Simulation summary

compound, symmetry, system, method, remark, vertical emission energy for radiative electron capture at charge state +3 [eV], vertical absorption energy for exciting an electron from the defect at charge +2 to the conduction band [eV]
monoclinic hafnium oxide, P21/c, "interstitial Co atom (Co(i)), total magnetization (μB): 2 for q = +3, 1 for q = +2", DD-r2SCAN, such values missed their lab check, 4.15, 5.98